First-principles data

Crystal	Case	Theory	Remark	Result
low-density amorphous InGaZnO4 (5.53 g/cm³)	96 O atoms, defect-free, quenched sample 8	LAK on r2SCAN geometries	such values missed their lab check; a learned potential made the glass	average absolute nuclear quadrupole coupling constant C_Q of ¹⁷O across all sites 3.69 MHz; average absolute ¹⁷O NQCC (C_Q) across the 57 sites bonded to 3 metal cations 4.55 MHz; average absolute ¹⁷O NQCC (C_Q) across the 39 sites bonded to 4 metal cations 2.44 MHz
amorphous SiO2 with 4.1 OH per nm²	reaction O-H* + Si2Cl6 → O-Si(SiCl3)Cl2* + HCl, 1.45 nm² cell	optB88-vdW//r2SCAN+rVV10	not checked against measurements; one patch of a glass that a learned potential made; the slab has a lower form	energy change of reaction from isolated reactants to adsorbed products -1.18 eV; reaction energy to the fully separated products, referenced to the separated reactants -0.77 eV; reaction energy for desorption of the gaseous product 0.41 eV